With r2SCAN molecular dynamics, we obtain for a primary knock-on silicon atom in carborundum (SiC) (#186) (4H stacking, struck atom on one of the non-equivalent sites with 4 C first neighbours, 0 K cell of 192 atoms, knocked approx. 3° off the direction opposite a bonded neighbour, 69° from a first-neighbour direction, polar angle 69° from c, C atom 3.2 Å ahead along the recoil line and 1.6 Å off it, individual trajectory with 24.8 eV initial kinetic energy) a kinetic energy of the primary knock-on atom at 38.94 fs of 0.73 eV, a kinetic energy of the primary knock-on atom at 55.05 fs of 0.06 eV, a kinetic energy of the primary knock-on atom at 84.29 fs of 0.02 eV, a kinetic energy of the primary knock-on atom at 123.28 fs of 0.39 eV, a kinetic energy of the primary knock-on atom at 185.01 fs of 0.17 eV and a kinetic energy of the primary knock-on atom at 275.99 fs of 0.04 eV.
With r2SCAN molecular dynamics, we obtain for a primary knock-on germanium atom in ordered Si₀.₅Ge₀.₅ (#216) (144-atom simulation box at 0 K, individual trajectory at recoil energy 24.8 eV, 4 bonded Si neighbours, impulse along [0.75 0.4 1] at 54° to the direction towards one of them, Ge atom 3.7 Å forward along the recoil axis and 1.3 Å off it) a kinetic energy of the primary knock-on atom at 5.48 fs of 23.87 eV, a kinetic energy of the primary knock-on atom at 8.32 fs of 22.95 eV, a kinetic energy of the primary knock-on atom at 12.69 fs of 21.50 eV, a kinetic energy of the primary knock-on atom at 18.74 fs of 19.88 eV, a kinetic energy of the primary knock-on atom at 26.64 fs of 17.55 eV and a kinetic energy of the primary knock-on atom at 39.08 fs of 11.89 eV.